First-principles data

oxygen vacancy near the a-HfO$_2$/a-InGa$_3$Zn$_2$O$_8$ interface, site with 2 Ga, 1 In and 1 Zn neighbors in amorphous InGa$_3$Zn$_2$O$_8$, 1.7 Å away from interface 2 by HSE06 (remark: one site in one model; this method missed its lab check) → 115In isotropic hyperfine interaction at the main spin-bearing atom, charge state +1 5812.4 MHz
oxygen vacancy near the a-SiO$_2$/a-InGaZnO$_4$ interface, site with 1 Ga, 1 In and 2 Zn neighbors in amorphous InGaZnO$_4$, 3.3 Å away from interface 1 by HSE06 (remark: one site in one model; this method missed its lab check) → 115In isotropic hyperfine interaction at the main spin-bearing atom, charge state +1 4057.2 MHz